DFT results

Ga2PSb in P3m1, P3m1 configuration, 38% heteroatomic pairs by r2SCAN+D3(BJ) (remark: doubtful: it includes the strain energy of another functional's geometry) => energy relative to the P3m1 order with 25% unlike pairs 1.733 meV/atom
GaAlN2 in P3m1, P3m1 configuration, 12% heteroatomic pairs by DFT (LDA) (remark: doubtful: it includes the strain energy of another functional's geometry) => energy relative to the P3m1 order with 25% unlike pairs -0.683 meV/atom